{"formula": "CsCl-type YIr(110) surface", "case": "19.1 Å film", "xc": "PBEsol", "surface energy [J/m2]": 1.6}
{"formula": "CsCl-type MnV(110) surface", "case": "10.1 Å film", "xc": "PBE", "remark": "doubtful: it includes the strain energy of another functional's geometry", "surface energy [J/m2]": 3.1}
{"formula": "Sc2AlN3", "sg": "Immm", "case": "(001) surface, 13.9 Å film", "xc": "PBE", "surface energy [J/m2]": 2.6}
{"formula": "AlIn₂Ga₃As₆(101̄0) surface", "sg": "P31m, No. 157", "case": "12.3 Å film", "xc": "PBEsol+D3(BJ)", "remark": "doubtful: it includes the strain energy of another functional's geometry", "surface energy [J/m2]": 0.8}
{"formula": "SrIn₂SbP(112̄0) surface", "sg": "P6₃mc, No. 186", "case": "8.8 Å film", "xc": "PBE", "surface energy [J/m2]": 0.5}
{"formula": "ordered Ta₀.₅Nb₀.₅C(112̄0) surface", "sg": "R3̄m, No. 166", "case": "7.8 Å film", "xc": "LDA", "surface energy [J/m2]": 3.8}
{"formula": "half-Heusler LiInSn", "sg": "F-43m", "case": "(110) surface, 9.4 Å film", "xc": "PBEsol", "surface energy [J/m2]": 0.5}
{"formula": "tetragonal lithium metaborate(110) surface", "case": "7.4 Å film", "xc": "PW91", "remark": "doubtful: it includes the strain energy of another functional's geometry", "surface energy [J/m2]": 0.7}
{"formula": "C54-titanium disilicide(001) surface", "case": "8.6 Å film", "xc": "PBE", "surface energy [J/m2]": 1.9}
{"formula": "MnP-type NiSi", "sg": "Pnma", "case": "(001) surface, 5.5 Å film", "xc": "PET-OMat-S (machine-learned potential)", "surface energy [J/m2]": 1.8}
{"formula": "VAlBi", "sg": "P3112", "case": "(0001) surface, 7.2 Å film", "xc": "PBE", "surface energy [J/m2]": 0.7}
{"formula": "WAlN₂(112̄0) surface", "sg": "P3m1, No. 156", "case": "8.9 Å film", "xc": "AM05", "remark": "doubtful: it includes the strain energy of another functional's geometry", "surface energy [J/m2]": 1.5}
{"formula": "CoNiSi₂(010) surface", "sg": "Pmc2₁, No. 26", "case": "5.7 Å film", "xc": "PBEsol", "surface energy [J/m2]": 3.3}
{"formula": "Al", "sg": "Fm-3m", "case": "(110) surface, 5.6 Å film", "xc": "r2SCAN", "remark": "doubtful: it includes the strain energy of another functional's geometry", "surface energy [J/m2]": 1.0, "experiment": "Al (Fm-3m): mean surface energy = 1.08 J/m² (at the melting point)"}
{"formula": "SrCuZnGe₂(100) surface", "sg": "I4̄m2, No. 119", "case": "8.5 Å film", "xc": "PET-OMat-S (machine-learned potential)", "surface energy [J/m2]": 0.8}
{"formula": "Ru₂PtNi(010) surface", "sg": "Cm, No. 8", "case": "4.0 Å film", "xc": "r2SCAN", "remark": "doubtful: it includes the strain energy of another functional's geometry", "surface energy [J/m2]": 2.6}
{"formula": "Pb₃Se₂Te(010) surface", "sg": "P2₁/m, No. 11", "case": "8.8 Å film", "xc": "PBEsol", "surface energy [J/m2]": 0.4}
{"formula": "BeZn2S3", "sg": "P3m1", "case": "(11-20) surface, 5.5 Å film", "xc": "LAK", "remark": "doubtful: it includes the strain energy of another functional's geometry", "surface energy [J/m2]": 0.6}
{"formula": "PbCdSeTe(112̄0) surface", "sg": "R3m, No. 160", "case": "8.7 Å film", "xc": "LAK", "remark": "doubtful: it includes the strain energy of another functional's geometry", "surface energy [J/m2]": 0.1}
{"formula": "RuCuAl₄(100) surface", "sg": "P2₁/m, No. 11", "case": "8.2 Å film", "xc": "SevenNet-l3i5 (machine-learned potential)", "surface energy [J/m2]": 1.4}
{"formula": "TaMo₂SbN₂(110) surface", "sg": "P4mm, No. 99", "case": "6.5 Å film", "xc": "PBEsol", "surface energy [J/m2]": 1.2}
{"formula": "PtCuSn₂(112̄0) surface", "sg": "P3̄m1, No. 164", "case": "8.2 Å film", "xc": "PBE", "remark": "doubtful: it includes the strain energy of another functional's geometry", "surface energy [J/m2]": 1.1}
{"formula": "PtCu₅(101̄0) surface", "sg": "P3̄m1, No. 164", "case": "6.8 Å film", "xc": "PBEsol", "surface energy [J/m2]": 1.8}
{"formula": "beta-Si3N4", "sg": "P63/m", "case": "(0001) surface, 5.8 Å film", "xc": "r2SCAN", "remark": "doubtful: it includes the strain energy of another functional's geometry", "surface energy [J/m2]": 2.9, "experiment": "Si3N4 (phase not stated): mean surface energy = 1.8 J/m² (clean powder)"}